crystal & space group & theory & calculated band gap [eV] & measured \\
\hline
Ca4SiSBr2 & Imma & r²SCAN+rVV10 & 0.2 & - \\
tetragonal BaMnSi2O6 & I4/m & r²SCAN+U & 2.1 & - \\
monoclinic ZnBe2N2 & C2/m & r²SCANh & 3.7 & - \\
BaMgMo2O8 & P-3m1 & HSE06 & 5.9 & - \\
orthorhombic MoI2Cl & Cmcm & r²SCAN+U & 2.4 & - \\
tetragonal MgPdCuAu & I-4m2 & r2SCAN & 0.0 & - \\
monoclinic BaSnS2 & C2/c & HSE06 & 1.8 & BaSnS2 (monoclinic, P21/c): band gap = 2.4 eV \\
trigonal KLaHf2S6 & P-31m & HSE06 & 2.9 & - \\
alpha-quartz-type AlPO4 & - & DD-r²SCANH & 10.6 & AlPO4 (phase not stated): optical gap = 8.1 eV \\
orthorhombic LiBeBN2 & Cccm & r2SCAN & 4.1 & - \\
orthorhombic SrCaCu2P2 & Pnnm & HSE06 & 0.6 & - \\
tetragonal Sr5CaPb3 & P4/nmm & HSE06 & 0.8 & - \\
triclinic CaSnSiO5 & P-1 & r2SCAN & 4.2 & - \\
Co2ZnAl4 & I4/mmm & r2SCAN & 0.0 & - \\
cubic Tl2PtCl6 & Fm-3m & HSE06 & 2.6 & - \\
cubic Ni2Se & Fm-3m & PBE & 0.0 & - \\
PbS2 & I4/mcm & HSE06 & 0.5 & - \\
hexagonal IrTeCl & P63/mmc & r²SCAN+rVV10 & 1.4 & - \\
Na3TiCl6 & Pmma & r2SCAN & 1.0 & - \\
rhombohedral BeCO3 & R3c & HSE06 & 6.7 & - \\
hexagonal SrIn2P2 & P63/mmc & HSE06 & 1.0 & - \\
rhombohedral ZnMn2MoO6 & R3 & r²SCAN+U & 1.5 & - \\
Nb7S12 & Pm & PBE & 0.0 & - \\
hexagonal WSi2N4 & P63/mmc & HSE06 & 2.6 & - \\